We ran r2SCAN on a Cu–Ba defect pair (Cu_i–Ba_Hf) in monoclinic HfO2 (in the q = -1 charge state) (remark: such values missed their lab check) and found that its initial-state O 1s core-level shift ΔEB with respect to the perfect crystal for the atom at 1.7 Å from the defect centre is -0.33 eV, its initial-state O 1s core-level shift ΔEB with respect to the perfect crystal for the atom at 1.8 Å from the defect centre is -0.11 eV, its initial-state O 1s core-level shift ΔEB with respect to the perfect crystal for the atom at 2.4 Å from the defect centre is -0.69 eV, its initial-state O 1s core-level shift ΔEB with respect to the perfect crystal for the atom at 2.7 Å from the defect centre is -0.61 eV, its initial-state O 1s core-level shift ΔEB with respect to the perfect crystal for the atom at 2.8 Å from the defect centre is 0.17 eV and its initial-state O 1s core-level shift ΔEB with respect to the perfect crystal for the atom at 3.2 Å from the defect centre is -0.64 eV.
When a N–Ga defect pair (N_O–Ga_Hf) in ordered Hf0.5Zr0.5O2 in Pc (polar orthorhombic, layer-by-layer Hf/Zr ordering on (001), defect charge +2, O site (nearest neighbors: 2 Hf at 2.12–2.24 Å, 2 Zr at 2.15–2.26 Å)) is calculated with r2SCAN (remark: such values missed their lab check), the ΔEB(O 1s) relative to the perfect crystal (initial state, mean of 2 atoms 2.0 Å from the defect centre) is 2.20 eV, the initial-state O 1s core-level shift ΔEB with respect to the perfect crystal for the atom at 2.2 Å from the defect centre is 0.46 eV, the initial-state O 1s core-level shift ΔEB with respect to the perfect crystal for the atom at 2.6 Å from the defect centre is 0.28 eV, the initial-state O 1s core-level shift ΔEB with respect to the perfect crystal for the atom at 2.7 Å from the defect centre is 0.40 eV, the initial-state O 1s core-level shift ΔEB with respect to the perfect crystal for the atom at 2.8 Å from the defect centre is 0.48 eV and the initial-state O 1s core-level shift ΔEB with respect to the perfect crystal for the atom at 3.0 Å from the defect centre is 0.30 eV.
We ran r2SCAN on a Ga–Ga defect pair (Ga_Zr–Ga_Zr) in baddeleyite (ZrO2) (in the q = -2 charge state) (remark: such values missed their lab check) and found that its initial-state O 1s core-level shift ΔEB with respect to the perfect crystal for the atom at 1.1 Å from the defect centre is -0.69 eV, its initial-state ΔEB(O 1s), defective minus perfect crystal, for a single atom 2.1 Å from the defect centre (lower signed value of 2 site types there) is -0.44 eV, its initial-state O 1s core-level binding energy shift relative to the pristine crystal for an atom 2.1 Å from the defect center (higher value of 2 inequivalent site types at that distance) is -0.37 eV, its initial-state O 1s core-level shift ΔEB with respect to the perfect crystal for the atom at 2.4 Å from the defect centre is -0.47 eV, its initial-state O 1s core-level shift ΔEB with respect to the perfect crystal for the atom at 2.7 Å from the defect centre is -0.39 eV and its initial-state ΔEB(O 1s), defective minus perfect crystal, for a single atom 2.9 Å from the defect centre (lower signed value of 2 site types there) is -0.51 eV.